Computed values

Formula; Space group; System; Method; Remark; Result
the gas-phase dissociation Zr(OMe)3(SMe)⁻ → Zr(OMe)3 + SMe⁻; -; -; ωB97M-V//ωB97X-D3(BJ); "not checked against measurements; the ion is at best metastable; a dipole-bound anion wouldn't show in this basis"; 0 K dissociation energy 1.73 eV
Ta2B; I4/mcm; r2SCAN structure; LAK + Boltzmann transport with a constant relaxation time; "the same calculation in r2SCAN missed its lab check on Hall coefficients for a constant mean free path; the lattice has imaginary phonons at 295 K in one or more functionals; so anisotropic that a polycrystal's value can lie far from the mean"; "weak-field ordinary Hall coefficient at 295 K with the magnetic field along the a axis -1.03 ×10⁻¹⁰ m³/C; ordinary Hall resistivity per unit field ρH/B at 295 K for weak B along c (negative for electron-like conduction) 1.79 ×10⁻¹⁰ m³/C; ordinary RH at 295 K (low-field limit, directional average, negative if electron-like) -0.092 ×10⁻¹⁰ m³/C"
quartz (SiO2); P3221; Al_{Si} center, in its lowest form at each charge; HSE06; not checked against measurements; "ΔV_rel (q = +1, EF = EV) 10.0 Å3; V_rel (q = +1, EF = CBM) 26.8 Å3"
amorphous Ga2O3; -; "H atom (neighbours Ga at 1.56 Å (which has 3 O), Ga at 1.65 Å (4 O); nearest O at 2.21 and 2.24 Å; H at 2.15 Å) at an O vacancy holding two H (charge 0; as two H on metals; the missing O was bonded to 3 Ga; nearest metals Ga at 1.7 Å, Ga at 1.9 Å, Ga at 2.1 Å, Ga at 2.9 Å and Ga at 3.2 Å)"; r²SCAN; "such values missed their lab check, which had only other elements; a learned potential made the glass"; "²H quadrupolar coupling constant (C_Q) 0.106 MHz; quadrupole asymmetry parameter η 0.33"
wurtzite AlN; P63mc; Ge on N's site, charge +2, spin 3/2, about C3v symmetry, nucleus: Al with 4 N at 1.86 to 2.11 Å, 1 Ge at 2.44 Å and 3 Al at 2.61 Å, 2.44 Å from the atom with the most spin; HSE06; -; "quadrupole coupling constant CQ(²⁷Al) 13.2 MHz; η 0.00; local spin population from Voronoi analysis 0.074 electrons; integrated s spin density inside the atomic PAW sphere -0.004 electrons; spin-up minus spin-down p occupation in the atom's PAW sphere 0.013 electrons; integrated d spin density inside the atomic PAW sphere 0.018 electrons"
a Si dangling bond (backed by two O and one Ge) with added Cl near the interface of SiO2 on Ge(001); -; 1.1 Å into the amorphous SiO2 from interface 2; HISS; "one site in one model; shallow levels aren't counted; a lower structure may be missing"; single stable charge state over the full range of EF in the Ge gap 0.00 e
Cl⁻ production by DEA to gas-phase NbOCl2 with NbOCl as the neutral fragment; -; -; B2GP-PLYP-D3(BJ)//ωB97X-D3(BJ); not checked against measurements; thermochemical onset at 0 K 1.39 eV
elementary step WBr2(ads) + H(ads) → WBr(ads) + HBr(ads) on tetragonal WSi2(112) with Si termination; -; -; harmonic transition-state theory on RPBE//rev-vdW-DF2; only an estimate, as no saddle converged; "lg(kf/s⁻¹) at 200 °C, site-normalised, unit coverages -1.9; lg(kf/s⁻¹) at 300 °C, site-normalised, unit coverages 0.8; lg(kf/s⁻¹) at 400 °C, site-normalised, unit coverages 2.7; log10 of the reverse rate coefficient in s⁻¹ per surface site at 300 °C, for unit coverages of the reacting species 12.0"
gas-phase reaction HF + cyclo[CH2SiH2CH2SiH2] → CH3SiH2CH2SiH2F; -; "second reactant: a molecular model of a carbosilane ring of two Si; surface modeled: a low-k organosilicate"; ωB97X-D3(BJ); -; Hirshfeld charge q(Si) at the product's reaction site 0.42 e
gaseous ZrF; -; -; PBE0-D3(BJ); a ground state's spin is unsure; energy of the quartet relative to the doublet -10.5 kJ/mol
transition state of the gas-phase reaction Ru(chd)(CO)2 + SiF(OH)(OSiH3)2 → RuH(OSiF(OSiH3)2)(chd)(CO)2; -; "singlet path; second reactant: a molecular model of a silanol beside a fluoride; surface modeled: silica; chd: 1,3-cyclohexadiene"; ωB97X-D3(BJ); -; "distance between the H and O atoms of the bond being broken 1.47 Å; order of the breaking hydrogen-oxygen bond from Mayer analysis 0.20; d(Ru–H) of the forming bond 1.61 Å; BO_Mayer(Ru–H) of the forming bond 0.61; d(Ru–O) of the forming bond 2.19 Å; BO_Mayer(Ru–O) of the forming bond 0.40"
Zr2Si; I4/mcm; Zr–Si vacancy pair; GGA-PBEsol; "the same calculation in r2SCAN missed its lab check on diffusion in compounds; its lowest form is 2 × Si vacancy plus Si on Zr's site"; "c-axis migration barrier 1.01 eV; c-axis diffusion activation energy Q, E_f + Em, stoichiometric composition at 300 °C 6.56 eV"
two-atom system of uncharged Si and Pb in free space; -; lowest electronic state found, relative to the separate atoms; scalar-relativistic PBE0; not checked against measurements; "V(r = 0.6 Å) 955.4 eV; V(r = 0.7 Å) 577.6 eV; V(r = 0.8 Å) 355.1 eV; V(r = 0.9 Å) 219.5 eV"
O adatom on Cu(111); -; -; GGA-PBEsol; not checked against measurements; energy change on adsorbing an isolated atom on the surface (negative if bound) -5.010 eV
amorphous ternary oxide containing indium and gallium in a mole ratio of 3 to 1; -; "In atom (with a share of the trapped electrons; neighbours O at 2.19, 2.20, 2.27, 2.42 and 2.44 Å; nearest metal In at 2.97 Å; 2.66 Å from the defect) at interstitial H (charge -1; as a hydroxyl; nearest metals In at 2.5 Å, In at 2.7 Å, In at 2.7 Å, In at 2.7 Å and In at 2.8 Å)"; r²SCAN; "a learned potential made the glass; it may ionize in a larger cell; metals trap two of the electrons, and in HSE06 such forms are almost never as stable as charge +1"; increase in s-electron count within the atomic sphere relative to the same atom without the defect 0.14
benzotriazole adsorbed on Ru(0001), with a full layer of H in fcc hollows; -; coverage 0.99 per nm², intact; r2SCAN+rVV10; -; "energy cost of deforming the surface to its adsorbed geometry 0.00 eV; adsorbate deformation energy 0.00 eV; interaction term of the adsorption energy, with adsorbate and surface in their deformed geometries -0.76 eV; dispersion component of the adsorption energy from the nonlocal correlation functional -0.55 eV"
H2O on the Al/Co-terminated (110) surface of CoAl; -; -; RPBE//rev-vdW-DF2; the same calculation in rev-vdW-DF2 missed its lab check; E_ads (negative if bound) -0.12 eV
amorphous InGaZnO4 quenched at 270 K/ps; -; "O atom (bonded to 1 In, 1 Ga and 1 Zn; 2.11 Å from the defect) at interstitial H (charge +1; as a hydroxyl; nearest metals Ga at 2.4 Å, Zn at 2.4 Å, Zn at 2.6 Å, Zn at 2.9 Å and Zn at 3.2 Å)"; r²SCAN; "such values missed their lab check; a learned potential made the glass"; "¹⁷O quadrupole coupling constant (C_Q) -3.84 MHz; quadrupole asymmetry parameter η 0.25"
gas-phase dissociative ionization e⁻ + MoCp2Me → MoCpMe + Cp⁺ + 2 e⁻; -; -; ωB97M-V//ωB97X-D3(BJ); not checked against measurements; thermochemical onset at 0 K 12.51 eV
amorphous In-Ga-Zn oxide (In:Ga:Zn = 1:2:1); -; In atom (bonded to 5 O at 2.10 to 2.22 Å), defect-free, quenched sample 2; r2SCAN with semicore states; "such values missed their lab check, which had only other elements; a learned potential made the glass"; indium-115 quadrupolar coupling C_Q -208 MHz
In-Ga-Zn oxide (amorphous, 4:2:3 metal atomic ratio); -; "O atom (bonded to 2 In and 1 Zn; 3.11 Å from the defect) at an O vacancy holding two H (charge 0; as two H on metals; the missing O was bonded to 4 In; nearest metals In at 2.1 Å, In at 2.2 Å, In at 2.6 Å, In at 2.6 Å and In at 3.3 Å)"; LAK on r2SCAN geometries; "such values missed their lab check; a learned potential made the glass"; ¹⁷O quadrupole coupling constant (C_Q) 5.18 MHz
H* on Al-terminated RuAl(100) with CH3* preadsorbed at a coverage of 7.4 nm⁻²; -; 1.07 nm² cell; rev-vdW-DF2; -; "net Bader charge of the adsorbate -0.38 e; work function change upon adsorption, ΔΦ -0.02 eV; highest harmonic vibrational frequency of the adsorbate 1825 1/cm"
CH4 adsorbed on 4H-SiC(0001), with one OH on each top Si atom; -; coverage 1.02 per nm², intact; HSE06-D3//r2SCAN+rVV10; "not checked against measurements; an idealized termination"; adsorption energy E_ads (negative = exothermic) -0.13 eV
zircon-type HfSiO4; -; (v_{Hf}–v_{O}) defect complex, charge -2, atom: Hf with 7 O at 1.97 to 2.42 Å, 2.3 Å from the defect; r²SCAN; -; "ground-state partial charge on hafnium from Bader analysis 2.71 e; change in Hf Bader charge relative to the perfect crystal -0.03 e"